Calculated properties

Crystal & Symmetry & Functional & Remark & ΔE$_{mix}$ vs. F-43m HfSiO$_4$ and F-43m HfGeO$_4$ [meV atom⁻¹] \\
\hline
Hf$_4$Si$_3$GeO$_{16}$ & P-43m & DFT-PBEsol & doubtful: it includes the strain energy of another functional's geometry & 2.036 \\